Q: What does DFT-LDA give for KInO2 [P63/mmc] (-1% biaxial strain in the (11-20) plane)?
A: The E(ε) − E(0) is 1.798 meV per atom and the half-trace of the in-plane stress tensor (compression negative) is -2.094 GPa.

Q: What does DFT (PBEsol) give for Sn₅SSe₃Te [#160] (-0.75% uniaxial strain along [0001]) (remark: without LO-TO splitting)?
A: The highest Γ-point phonon frequency is 200 cm-1.

Task: estimate the r2SCAN meta-GGA result for Na₄TlI₅ [#71] (remark: without LO-TO splitting).
Answer: highest Γ-point phonon frequency 156 cm-1

Task: estimate the rSCAN result for KLiWO₄ [#82] (remark: doubtful: it includes the strain energy of another functional's geometry).
Answer: enthalpy of formation -2.40 eV/atom